Calculated properties

* CH2NH/RuAl(110) with mixed Al/Ru termination: detailed balance with unit sticking on r²SCAN+rVV10//rev-vdW-DF2 (remark: the same calculation in rev-vdW-DF2 missed its lab check on binding energies; the slab's lower magnetic state isn't used) log₁₀ of the desorption rate coefficient in s⁻¹ at 200 °C -5.2, log₁₀ of the desorption rate coefficient in s⁻¹ at 300 °C -1.2, log₁₀ of the desorption rate coefficient in s⁻¹ at 400 °C 1.5
* Ir(111)-(2×2) with 0.25 ML of O in fcc sites, C atom (bonded to H and 2 C; one of 3 alike) of intact adsorbed pyridine, coverage 0.98 per nm²: r²SCAN ΔSCF on r²SCAN+rVV10 geometries (remark: not checked against measurements; at best metastable, as a reacted form is lower) core-level C 1s binding-energy shift (relative to C bonded to H and 2 C in gaseous pyridine, a mean over 3 such atoms, after adding the adsorbate-free surface's work function) -0.44 eV, initial-state part of the C 1s shift (relative to C bonded to H and 2 C in gaseous pyridine, a mean over 3 such atoms, after adding the adsorbate-free surface's work function) 1.64 eV, final-state (screening) part of the C 1s shift (relative to C bonded to H and 2 C in gaseous pyridine, a mean over 3 such atoms, after adding the adsorbate-free surface's work function) -2.08 eV
* anatase TiO2(001) ALD starting surface with 4.7 terminal hydroxyls (OH) per nm², reaction O-Ti(OtBu)3* + H2O → O-Ti(OH)(OtBu)2* + tBuOH (co-reactant's ligand exchange; following O-H* + Ti(OtBu)4 → O-Ti(OtBu)3* + tBuOH; the grafted Ti is bonded to one O and one OH of the surface), 1.28 nm² cell: r²SCAN+rVV10 zero-point energy correction to the activation energy from the adsorbed state -0.08 eV, zero-point vibrational contribution to the energy of the activated complex, relative to the separated reactants 0.03 eV, ZPE shift of the initial-state adsorption energy (before reaction) 0.11 eV, change in the reaction energy on including ZPE, for separated reactants going to separated products 0.06 eV
* hydroxylated monoclinic HfO2(-111), with 2.3 terminal OH, 2.3 bridging OH and 2.3 H2O per nm², reaction O-H* + Hf(NMe2)4 → O-Hf(NMe2)3* + HNMe2 (first ligand exchange), 1.31 nm² cell: HSE06-D3(BJ)//r²SCAN+rVV10 (remark: r2SCAN+rVV10 missed its lab check on barriers; a barrierless path may exist) activation energy Ea measured from the adsorbed state 0.00 eV, ΔE‡ relative to separated reactants -1.88 eV, reverse activation barrier Ea,r with respect to the adsorbed products 1.14 eV
* reaction Al(iPr-amd)* → Al* + iPr-amd* on Al-terminated NiAl(100), iPr-amd: N,N'-diisopropylacetamidinate: harmonic transition-state theory on optB88-vdW//rev-vdW-DF2 (remark: the same calculation in rev-vdW-DF2 missed its lab check on barriers) log10 of the forward rate constant in s⁻¹ at 200 °C 6.1, log10 of the forward rate constant in s⁻¹ at 300 °C 7.4, log10 of the forward rate constant in s⁻¹ at 400 °C 8.3, log10(k_rev/s⁻¹) at 300 °C, per site at unit coverages 0.8
* amorphous Ga2O3, O atom (bonded to 3 Ga; 3.65 Å from the defect) at an O vacancy holding one H (charge -1; as H on metal; the missing O was bonded to 3 Ga; nearest metals Ga at 1.4 Å, Ga at 1.5 Å, Ga at 2.6 Å, Ga at 2.8 Å and Ga at 3.4 Å): DFT-r2SCAN (remark: not checked against measurements; a learned potential made the glass; the structure isn't a minimum in HSE06; metals trap two of the electrons; without the cell's charged background, about 0.2 eV higher per unit of positive charge; with the core hole its sign may differ) initial-state chemical shift of the O 1s binding energy from its mean in the defect-free film 0.79 eV, initial-state ΔBE(O 1s) vs. the same atom without the defect 0.36 eV
* added Ca atom in a-La2Si2O7, charge +2, mean over cells: PBEsol on r²SCAN geometries (remark: not checked against measurements; a learned potential made the glass) barrier for 10 Å migration out of its deepest site 2.07 eV
* gaseous Mo(HCOO)CpCl2: r²SCAN-D4//ωB97X-D3(BJ) (remark: the singlet is spin-contaminated, so the true gap may be twice this) singlet energy relative to the triplet 32.3 kJ/mol
* IGZO (P2/m), defect pair of O-site N and Zn-site Li (NO–LiZn), with its cations ordered, on the O site with 2 Ga + 2 Zn neighbours at a mean 2.03 Å, net spin 1 μB at charge -1 and 0 μB at charge -2: HSE06 + one-dimensional multiphonon theory (remark: the pair isn't bound at some charges; from an extrapolated curve; other routes probably dominate; depends on where the coupling is taken; such values missed their lab check badly, and real capture can be far faster) hole capture cross section by direct multiphonon emission at room temperature for the defect in charge state -2 6.3e-19 cm², hole capture cross section by direct multiphonon emission at 150 K for the defect in charge state -2 9.2e-20 cm², hole capture cross section by direct multiphonon emission at 450 K for the defect in charge state -2 3.5e-18 cm², hole trapping coefficient at room temperature via direct multiphonon emission, trap charge state -2 prior to capture 5.1e-12 cm³/s, activation energy of the hole capture cross section near 300 K for charge state -2 0.10 eV
* interstitial F at the (114)[1-10] symmetric tilt grain boundary in C11b WSi2, one solute atom per 0.82 nm²: DFT-r2SCAN (remark: not checked against measurements; on the faces it's nearly two separate defects) Rice-Wang ΔW_sep per solute, most favorable free-surface site on either side of the fracture (< 0 embrittling) -3.90 eV, change in the Griffith work of interfacial separation due to the solute (most stable site on either fracture surface) -0.77 J/m^2
* beta-silicon nitride (P63/m), defect pair of Si-site Ti and Si-site B (TiSi–BSi), charge 0, spin 1/2, about Cs symmetry, nucleus: N with 1 B at 1.63 Å, 1 Si at 1.78 Å and 1 Ti at 1.96 Å, with the most spin: PBEsol on HSE06 geometries ¹⁴N isotropic hyperfine coupling constant 13.7 MHz, ¹⁴N dipolar HFCC A_dip (A∥ = A_iso + 2A_dip) 23.6 MHz, ¹⁴N quadrupole coupling constant e²qQ/h 2.48 MHz, spin density integrated over the atom's Voronoi cell 0.489 electrons
* molybdenite (molybdenum disulphide) (P63/mmc), defect pair of S-site F and S-site C (FS–CS), 2H polytype, at the measured lattice, charge -1, Cs symmetry, local vibrational mode: the 2nd highest of 4: DFT-HSE06 harmonic wavenumber 648 cm-1
* polar orthorhombic (Pca21) ZrO2 with Lu on 6.25% of the cation sites and compensating vacancies on 1.56% of the O sites, (001) film at 0% biaxial strain, one quasi-random Zr30Lu2O63 cell, uniform polarization reversal with the polar and spacer layers swapping roles: DFT-PBEsol (remark: the same calculation in r2SCAN+rVV10 missed its lab check; real films switch at far lower fields) homogeneous-switching coercive field from the path's steepest slope, forward 7.7 MV/cm, Ec (intrinsic, max. path slope, backward) 6.3 MV/cm
* otherwise clean GaN(10-10), reaction SiH4(g) + NH2* → NH(SiH3)* + H2(g) (exchange with a surface group; the molecule's Si atom gives one of its own H atoms to the leaving group, and takes the surface's) at a surface Ga atom, a neighbouring N bears H, 1.32 nm² cell: r²SCAN+rVV10 (remark: not checked against measurements; the reference surface relaxed to a lower form; the surface rearranged as it relaxed) ΔE_ads before reaction (negative if bound) -0.56 eV
* gaseous SI, name: sulfur monoiodide: binary-encounter-Bethe (BEB) theory on G0W0 levels//ωB97X-D3(BJ) (remark: not checked against measurements) total electron-impact ionization cross section Q_ion(70 eV) 9.22 Å², total electron-impact ionization cross section Q_ion(100 eV) 8.43 Å², total electron-impact ionization cross section Q_ion(200 eV) 6.12 Å², total electron-impact ionization cross section Q_ion(500 eV) 3.35 Å², total electron-impact ionization cross section Q_ion(1000 eV) 1.97 Å²
* the gas-phase oxidative addition Cu(acac) + CH3CH2I → Cu(C2H5)(acac)I, acac: acetylacetonate: PW6B95-D3(BJ)//ωB97X-D3(BJ) (remark: the same calculation in ωB97M-V missed its lab check on activation energies; backside and radical paths weren't searched) activation enthalpy at 298 K relative to the separated reactants on the singlet surface -36.0 kJ/mol
* amorphous Ga-Zn oxide (Ga:Zn = 5:1), Zn atom (bonded to 4 O; 3.32 Å from the defect) at an O vacancy holding two H (charge +2; as one H on metal and a hydroxyl; the missing O was bonded to 3 Ga; nearest metals Ga at 1.8 Å, Ga at 2.0 Å, Ga at 2.2 Å, Ga at 3.1 Å and Zn at 3.6 Å): LAK on r²SCAN geometries (remark: such values missed their lab check; a learned potential made the glass) zinc-67 quadrupolar coupling C_Q -17.4 MHz
* bare (111)-oriented platinum surface, Cl atom (in AlCl2; bonded to Al, and to Pt of the surface) of the adsorbed product of the step AlCl3 → AlCl2* + Cl*, coverage 0.94 per nm²: r²SCAN+rVV10 (remark: the program warned about the relaxation's electronic state; the product may have lower forms) interatomic distance between bonded Cl and Al atoms 2.21 Å, length of the Cl-Pt bond to the substrate 2.55 Å, z coordinate relative to the highest non-hydrogen atom of the slab without adsorbate 2.6 Å
* substitutional As on the Ti site 1.0 Å below the Si-terminated C49-TiSi2(021) surface, axes a < c < b, As relaxes off the site: BEEF-vdW on rescaled rev-vdW-DF2 geometries (remark: the same calculation in rev-vdW-DF2 missed its lab check on pure metals; the real surface would probably be partly covered by its own adatoms) ΔE for host + AsH3(g) → host with As in place of one Ti + 3/2 H2(g) + Ti(s) 1.77 eV
* H⁺ release from aqueous [Co(C4H4O6)(H2O)4]⁺ with elimination of H2O to form dissolved [Co(C4H3O6)(H2O)3], ligand, in any protonation state: L-tartrate: PBE0-D3(BJ)/SMD//B3LYP-D4 with 12 explicit outer waters (remark: the same calculation in ωB97M-V/SMD missed its lab check; the method's mean absolute error on like measurements is 2.2 log units) pKa (25 °C) 0.3
* quartz (silicon dioxide) (P3221), defect pair of a Li interstitial defect and Si-site Ga (Li_i–Ga_Si), charge +1, spin 1/2, about C1 symmetry, nucleus: Si with 4 O at 1.59 to 1.70 Å, 1.7 Å from the atom with the most spin: PBEsol on HSE06 geometries (remark: HSE06, which gave the structure, may spread the hole too far) spin density integrated over the atom's Voronoi cell -0.010 electrons
* V_O defect in amorphous In-Ga-Mg oxide, In/Ga/Mg = 1/1/1, mean over sites: DD-PBE0 (remark: a learned potential made the glass; leaves out levels buried in the valence band, so may be too shallow) filled KS defect level referenced to the conduction-band minimum, charge 0 -2.70 eV
* Mn on a Si site at the Si-terminated CoSi2(111)/N-terminated wurtzite AlN(000-1) coincidence interface, substituting on the most compressed Si site, one solute atom per 1.10 nm², matched at 9:13 surface cells, rotated by 13.9°, AlN strained by 0.7% and 0.7%: DFT-r2SCAN (remark: not checked against measurements; an idealized interface, with no sites tried inside the AlN) solute segregation energy, referenced to a substitutional site in bulk CoSi2 (negative values favour segregation) 0.11 eV
* a-Hf2Si2O5N2, reaction Si-N + H2 → Si-H + H-N of one molecule with one Si-N bond, at one 1.68 Å bond picked as typical, with the attacked Si bonded to 2 O and 2 N, and the leaving N to 2 Si and 1 Hf at angles of 126° and 134° to the bond: r²SCAN+rVV10 (remark: this method missed its lab check on reaction energies; a learned potential made the glass; the search is unsure in glasses with a metal; the attacked bond doesn't fully break) reaction Gibbs energy at 25 °C and 1 bar partial pressure of each gas 1.97 eV, reaction Gibbs energy at 400 °C and 1 bar partial pressure of each gas 2.47 eV, reaction Gibbs energy at 900 °C and 1 bar partial pressure of each gas 3.15 eV
* the reaction SiH3CH3* → SiH2CH3* + H* on Si-terminated MnP-type RhSi(011) (axes b < a < c) precovered with 8.8 CH3 per nm², 1.58 nm² cell: optB88-vdW//rev-vdW-DF2 (remark: the same calculation in rev-vdW-DF2 missed its lab check on clean surfaces' barriers; the layer has a lower arrangement that the search missed; the barrier may be too high, as the path starts above the reactants' lowest state; counts from the reactant's rearranged layer; the top may be too high, as its layer is in a higher form than the reactant's; the search may have missed a lower arrangement of the layer) transition-state energy relative to the gas-phase reactant 1.01 eV
* transfer of one chlorine atom from Al(CH3)2Cl* to the surface, leaving Al(CH3)2*, on CoAl(110) (Al/Co-terminated, 3.3 preadsorbed PF3/nm²), 0.91 nm² cell: RPBE//rev-vdW-DF2 (remark: the saddle is mainly another motion than the bond's breaking; the top lies below the separated reactants or products) transition-state energy relative to the gas-phase reactant 0.42 eV
* gas-phase protolysis Ta((CH3)3CN)(N(CH3)2)3 + (CH3)2NNH2 → Ta(CH3N(CH3)NH)((CH3)3CN)(N(CH3)2)2 + HN(CH3)2: transition-state theory with Eckart tunneling on r²SCAN-D4//ωB97X-D3(BJ) (remark: the same calculation in ωB97M-V missed its lab check on rates) log10 k_HPL at 100 °C (k in cm³/molecule/s) -18.2, log10 k_HPL at 200 °C (k in cm³/molecule/s) -17.9, log10 k_HPL at 300 °C (k in cm³/molecule/s) -17.7, log10 k_HPL at 400 °C (k in cm³/molecule/s) -17.5
* bare (110)-oriented molybdenum surface, C atom (bonded to H and 2 C, and to 2 Mo of the surface; one of 2 alike) of intact adsorbed CpH, coverage 0.89 per nm²: RPBE ΔSCF on r²SCAN+rVV10 geometries (remark: its lab check passed, but had no case like this) C 1s binding energy (referenced to the Fermi level, calibrated to one measured line) 284.37 eV
* polar orthorhombic (Pca21) Hf0.5Zr0.5O2 with Sc on 3.12% of the cation sites and F on 1.56% of the anion sites, stress-free, one quasi-random Zr16Hf15ScO63F cell, uniform polarization reversal with the polar and spacer layers swapping roles: DFT-PBEsol (remark: not checked against measurements; another path to the same state is lower) energy barrier for polarization reversal 101.2 meV per formula unit
* [Hf(C4H5NO4)(OH)2(H2O)3](aq), dodecahedral, singlet, ligand bound by 1 amine N and 2 carboxyl O; ligand, in any protonation state: iminodiacetate: ωB97M-V/SMD//B3LYP-D4 with no outer waters q_IAO(Hf) 1.68 e, intrinsic atomic orbital charge on the iminodiacetate ligand -1.18 e, ⟨q_IAO⟩ of the H₂O ligands 0.17 e, IAO group charge averaged over the hydroxide ligands -0.51 e, most positive IAO partial charge among the hydrogen atoms 0.432 e
* the reaction HfF* + H* → Hf* + HF* on Si-terminated HfSi(210) (axes b < c < a): optB88-vdW//rev-vdW-DF2 (remark: this method puts whole depositions too far uphill) ΔrE for separately adsorbed species 2.37 eV
* reaction of HF with InF2(H2O)–NHIn(OH)2(H2O) (model compound for InN) that cleaves the In–N linkage in aqueous solution, 3 further explicit waters, etchant at 1 mol/L, a path on which the metal first binds the new group: r²SCAN-D4/SMD//B3LYP-D4 (remark: this method missed its lab check; includes the metal's uptake of water; the metal may hold too few waters; forms with a further bridge, which can be much lower, were left out) ΔG of the reactant complex vs. separated reactants (25 °C) -81.6 kJ/mol, Gibbs free energy of the first transition state (In-F bond formation) relative to the separated reactants at 25 °C -55.7 kJ/mol, Gibbs energy with respect to the infinitely separated reactants of the intermediate with the bond intact and a new group other than water coordinated to the metal at 25 °C -93.6 kJ/mol, free energy of the second transition state (In–N bond breaking and 2 hydrogen transfers) with respect to the isolated reactants at 25 °C -23.3 kJ/mol, relative free energy of the product complex (PC) at 25 °C, with the sum of the isolated reactants set to zero -104.1 kJ/mol